First-principles data

Within r²SCAN, indium phosphide (InP) (F-43m, #216) ([111] compression with full transverse and shear relaxation) is found to have a length of the most stretched In–P bond at 0% compressive strain of 2.558 Å, a length of the most stretched In–P bond at 0.8% compressive strain of 2.556 Å, a length of the most stretched In–P bond at 2% compressive strain of 2.553 Å, a length of the most stretched In–P bond at 4% compressive strain of 2.549 Å, a length of the most stretched In–P bond at 6% compressive strain of 2.547 Å and a length of the most stretched In–P bond at 8% compressive strain of 2.545 Å.